Simulation summary

Calculations on Ca2Ir4GaSi3 (space group No. 115) with r2SCAN meta-GGA yield a Re ε_r at 633 nm wavelength of -1.5 and an imaginary part of the dielectric constant at a wavelength of 633 nm of 16.
Calculations on Sr5LaSe6 (space group No. 12) with r2SCAN+rVV10 yield a Re ε_r at 633 nm wavelength of 3.7 and an imaginary part of the dielectric constant at a wavelength of 633 nm of 0.29.